First-principles data

At the WC level, the (11-20) surface plane of barium gold nitride (Ba2AuN) in R-3m, rhombohedral (14.0 Å film) shows an electron affinity χ of 1.69 eV.